{"formula": "Cd₂Cu₂Ba₂S₅", "sg": "C2/m, monoclinic", "case": "Cd antisite on the Cu site", "xc": "r2SCAN with HSE06 band edges", "unpaired electrons (charge +1)": 0.00, "unpaired electrons (charge 0)": 1, "unpaired electrons (charge -1)": 0.00, "unpaired electrons (charge -3)": 0.00}
{"formula": "Bi₂WO₁₀Te₂", "sg": "C2/c, monoclinic", "case": "N on the O site, 8f site at (0.22, -0.0, 0.45)", "xc": "DD-RSH-CAM", "transition level above valence band (+3/+2) [eV]": 0.86, "transition level below conduction band (+3/+2) [eV]": 3.72}
{"formula": "4H-SiC", "case": "defect pair of O at an interstitial site and B on the Si site", "xc": "HSE06", "remark": "B_Si–O_i can rearrange into a lower defect", "net spin moment (charge 0) [μB]": 1, "net spin moment (charge -1) [μB]": 0}
{"formula": "alpha-WLa₂O₆", "case": "missing W atom, 2a position with (x, y, z) = (0, 0.25, 0.52)", "xc": "r2SCAN with HSE06 band edges", "transition level above valence band (-2/-4) [eV]": 2.20, "transition level below conduction band (-2/-4) [eV]": 2.14, "transition level above valence band (-4/-6) [eV]": 2.89, "transition level below conduction band (-4/-6) [eV]": 1.45}
{"formula": "zinc blende GaAs", "case": "defect pair of O on the As site and N on the As site", "xc": "r2SCAN", "binding energy (positive if they attract) (N_As(0) + O_As(+1) → N_As–O_As(+1)) [eV]": 0.22}
{"formula": "ordered GaSb₀.₅P₀.₅", "sg": "I-42d, tetragonal", "case": "C on the Sb site, growth conditions giving the lowest defect formation energy", "xc": "r2SCAN with HSE06 band edges", "formation energy with Fermi level in mid gap [eV]": 1.92}
{"formula": "Ag₅PO₄Te(101) surface", "sg": "P4/nmm, tetragonal", "case": "2 O termination above O, from the bulk band edges", "xc": "r2SCAN", "electron affinity [eV]": 4.67}
{"formula": "MgV₁.₇₅Al₀.₂₅O₄", "sg": "I4₁/a, tetragonal", "case": "randomly substituted solid solution", "xc": "r2SCAN+U", "mixing energy [meV/atom]": 5.3, "interaction parameter [eV per shared site]": 0.170, "density [g/cm³]": 4.15, "volume above Vegard's law [%]": 0.1}
{"formula": "K2LiAlP2", "sg": "Ibam", "case": "K vacancy, in the growth that favours it most", "xc": "r2SCAN with HSE06 band edges", "remark": "further charges may be stable", "formation energy with Fermi level at valence band top (charge -1) [eV]": 1.36}
{"formula": "Mo₃V₃Sb₂(10-11) surface", "sg": "R32, rhombohedral", "case": "half a plane of V termination above VMoSb", "xc": "r2SCAN", "tensile surface stress averaged over directions [N/m]": 2.2}
{"formula": "elpasolite Cs2NaScF6", "sg": "Fm-3m", "case": "F vacancy", "xc": "HSE06", "transition level above valence band (+1/0) [eV]": 6.94, "transition level below conduction band (+1/0) [eV]": 2.50, "transition level above valence band (0/-1) [eV]": 8.72, "transition level below conduction band (0/-1) [eV]": 0.72}
{"formula": "cuspidine (Ca₄Si₂O₇F₂)", "case": "H at an interstitial site", "xc": "r2SCAN with HSE06 band edges", "transition level above valence band (+1/-1) [eV]": 4.17, "transition level below conduction band (+1/-1) [eV]": 2.29}